Computed values

crystal, system, theory, remark, result
the reaction CCHO* + O* → CCO* + OH* on Ru(10-15), -, harmonic transition-state theory on optB88-vdW//rev-vdW-DF2, the same calculation in rev-vdW-DF2 missed its lab check on barriers, "log10 of the forward rate constant in s⁻¹ (200 °C, per site at unit coverages) -8.6; log10 of the forward rate constant in s⁻¹ (300 °C, per site at unit coverages) -4.8; log10 of the forward rate constant in s⁻¹ (400 °C, per site at unit coverages) -2.0; log10 of the backward rate constant in s⁻¹ (300 °C, per site at unit coverages) -1.3"
BN_ads → B_ads + N_ads on the (321) surface of molybdenum, -, harmonic transition-state theory on r2SCAN+rVV10//rev-vdW-DF2, the same calculation in rev-vdW-DF2 missed its lab check on barriers, "log10 of the forward rate constant in s⁻¹ (200 °C) -3.7; log10 of the forward rate constant in s⁻¹ (300 °C) -0.7; log10 of the forward rate constant in s⁻¹ (400 °C) 1.4; log10 of the backward rate constant in s⁻¹ (300 °C, per site at unit coverages) 4.5"
"hydrogen abstraction from H2O2* by acac*, yielding OOH* and Hacac*, on Rh(111)", "Hacac: acetylacetone (enol), acac: acetylacetonate", harmonic transition-state theory on RPBE//rev-vdW-DF2, "the path may rise further; only an estimate, as no saddle converged", "log10 of the forward rate constant in s⁻¹ (200 °C, per site at unit coverages) 12.1; log10 of the forward rate constant in s⁻¹ (300 °C, per site at unit coverages) 12.1; log10 of the forward rate constant in s⁻¹ (400 °C, per site at unit coverages) 12.1"